Compound; Symmetry; Case; Method; Ionization energy [eV]
NaGeNO; No. 29; (100) surface, 5.6 Å slab; DFT-PBEsol; 5.61